LiSbTe₂ (Fd-3m, cubic) by PET-OMat-S (machine-learned potential) -> ΔHf -0.4 eV/atom